Simulation summary

La₃P₂ (R-3m) was studied in PBEsol, where its density of states N(E) averaged over approximately EF ± 0.2 eV equals 0.936 states/eV per atom, its Voigt–Reuss–Hill shear modulus equals 8.50 GPa, its Hill Young's modulus EH equals 23.64 GPa, its elastic stiffness coefficient c11 equals 74.14 GPa, its elastic stiffness coefficient c12 equals 26.31 GPa and its elastic stiffness coefficient c13 equals 18.29 GPa.

Within r²SCAN, the Cd_{Sb} defect (8-fold site) in MnSb₂Sr (P4/nmm) (substitution level 1/16) (remark: not the ground state) is found to have a density of states N(E) averaged over approximately EF ± 0.4 eV of 0.453 states/eV per atom, a spin polarization ratio near the Fermi energy of -35.88 %, a net μ_spin per cell of 38 μB and a maximum atom-resolved spin moment of 4.447 μB.

C₄CrHf₂Ti(010) surface (C2/m) (6.3 Å thick film) was studied in HSE12s (remark: doubtful), where its work function equals 3.28 eV.

Within PBEsol+DMFT, AgCo₃Ir₂ (Pmm2) is found to have a highest long-lived on-site d-electron moment in the paramagnetic (PM) phase of 1.088 μB, a largest instantaneous d-shell magnetic moment of 1.707 μB and a m*/m_band of 2.262.